Simulation summary

| crystal | symmetry | system | method | result |
|---|---|---|---|---|
| LaHgGa | P63/mmc | - | DFT (r2SCAN) | D(E) averaged from about 0.2 eV below to about 0.2 eV above EF 0.623 states/eV per atom |
| MnAl | Pm-3m | +1.6% biaxial strain in the (001) plane | SevenNet-l3i5 (machine-learned potential) | average volume per atom 12.9 Å³ per atom |
| AgHg2ScSe2S2 | P1 | - | PET-OMAD-S (machine-learned potential) | average volume per atom 25.7 Å³ per atom |
| Mg2CoAl | P63/mmc | on the lattice of Mg2PtAl | DFT (PBEsol) | bulk elastic modulus 58 GPa |